Simulation summary

compound; symmetry; method; result
CsAuF4; Immm; r²SCAN+rVV10; compression modulus 28 GPa
Cs3VCl2F4; P4/mmm; r²SCAN+U; "largest atom-resolved magnetic moment 1.50 μB; magnetization 0.00 T; ferromagnetic stabilization energy relative to the lowest competing magnetic order -17 meV per magnetic atom"